At the DFT (PBEsol) level, W3Mn3Pt2 (P-6m2) (-3% biaxial strain in the (11-20) plane) shows a strain normal to the (11-20) plane of 3.525 %. According to DFT (PBEsol), InN (-1.2% isotropic strain within the (11-20) plane) has a strain normal to the (11-20) plane of 1.141 %. According to r2SCAN meta-GGA, In2BSb3 (P-3m1) (+2% isotropic strain within the (11-20) plane) has a strain normal to the (11-20) plane of -1.314 %. At the DFT (PBEsol) level, NiAs-type CrTe (P63/mmc) (+1.2% biaxial strain in the (11-20) plane) shows a strain normal to the (11-20) plane of -0.806 %. According to DFT (PBE), Cu2InScO4 (P-3m1) (-0.75% isotropic strain within the (11-20) plane) has a strain normal to the (11-20) plane of 0.684 %. According to DFT (PBEsol), MnTe (P6_3/mmc) (+0.5% isotropic strain within the (11-20) plane) has a strain normal to the (11-20) plane of -0.306 %. At the DFT (PBEsol) level, Ni2In3 (P-3m1) (+1.5% isotropic strain within the (11-20) plane) shows a strain normal to the (11-20) plane of -1.319 %. At the DFT (PBEsol) level, HfMoN2 (P-6m2) (+1.5% biaxial strain in the (11-20) plane) shows a strain normal to the (11-20) plane of -1.310 %. At the DFT (PBEsol) level, Cd2SSe (P3m1) (-1.5% biaxial strain in the (11-20) plane) shows a strain normal to the (11-20) plane of 1.768 %. At the DFT (PBEsol) level, InAlN2 (P3m1) (+1% biaxial strain in the (11-20) plane) shows a strain normal to the (11-20) plane of -0.750 %. At the DFT (PBE) level, MnB2 (P6/mmm) (-1.2% biaxial strain in the (11-20) plane) (remark: not the ground state) shows a strain normal to the (11-20) plane of 0.572 %. According to DFT (PBE), Hg2Zn6S7Se (P3m1) (+2% isotropic strain within the (11-20) plane) has a strain normal to the (11-20) plane of -1.634 %. According to DFT-LDA, hexagonal InGaO3 (P6_3/mmc) (-4.5% isotropic strain within the (11-20) plane) has a strain normal to the (11-20) plane of 5.494 %. At the DFT (PBEsol) level, hcp Mg (-1.2% isotropic strain within the (11-20) plane) shows a strain normal to the (11-20) plane of 0.887 %. At the PBE+D3(BJ) level, CuP2SbSe6 (P-31c) (+1.6% isotropic strain within the (11-20) plane) shows a strain normal to the (11-20) plane of -1.041 %. At the r2SCAN meta-GGA level, In2O3 (P3_121) (+0.5% isotropic strain within the (11-20) plane) shows a strain normal to the (11-20) plane of -0.463 %. At the DFT (PBE) level, BaCu (P63/mmc) (+1.2% biaxial strain in the (11-20) plane) shows a strain normal to the (11-20) plane of -0.571 %. At the r2SCAN meta-GGA level, NaScF4 (P-6) (+1% isotropic strain within the (11-20) plane) shows a strain normal to the (11-20) plane of -1.011 %. According to DFT (PBEsol), Mg2STe (P3m1) (+2% isotropic strain within the (11-20) plane) has a strain normal to the (11-20) plane of -1.909 %. According to DFT (PBEsol), NbMo2CN2 (P-6m2) (-1% isotropic strain within the (11-20) plane) has a strain normal to the (11-20) plane of 0.583 %. According to r2SCAN meta-GGA, GaAl2As3 (P3m1) (+1% isotropic strain within the (11-20) plane) has a strain normal to the (11-20) plane of -0.530 %. At the DFT (PBEsol) level, corundum-type Cr2O3 (-0.5% isotropic strain within the (11-20) plane) shows a strain normal to the (11-20) plane of 0.540 %. According to DFT (PBEsol), ZrTiVN3 (P3m1) (-1% isotropic strain within the (11-20) plane) has a strain normal to the (11-20) plane of 0.784 %. According to r²SCAN+rVV10, Sc2Ge2Te5 (P-3m1) (+0.5% biaxial strain in the (11-20) plane) has a strain normal to the (11-20) plane of -0.232 %. According to DFT (PBEsol), AlN (+2.4% isotropic strain within the (11-20) plane) has a strain normal to the (11-20) plane of -1.327 %. According to DFT (PBEsol), 3R-CuInO2 (+2.25% isotropic strain within the (11-20) plane) has a strain normal to the (11-20) plane of -2.160 %. At the DFT (PBEsol) level, GaAlPAs (R3m) (+0.5% biaxial strain in the (11-20) plane) shows a strain normal to the (11-20) plane of -0.298 %. According to DFT (PBE), Ge5Si (P3m1) (+1.5% isotropic strain within the (11-20) plane) has a strain normal to the (11-20) plane of -0.579 %. At the DFT (PBEsol) level, ScAlO3 (R32) (+1.5% isotropic strain within the (11-20) plane) shows a strain normal to the (11-20) plane of -1.154 %. According to DFT (PBEsol), CaCu5-type LaCo5 (-0.8% isotropic strain within the (11-20) plane) has a strain normal to the (11-20) plane of 1.126 %. According to DFT (PBE), CoPdNi (P3m1) (-3% biaxial strain in the (11-20) plane) has a strain normal to the (11-20) plane of 2.979 %. According to DFT (PBE), CeOTe (P3m1) (-1.6% isotropic strain within the (11-20) plane) has a strain normal to the (11-20) plane of 1.249 %.